Simulation summary

Task: estimate the DFT (r2SCAN) result for VP (I4₁md).
Answer: magnetic moment 0.00 μB/atom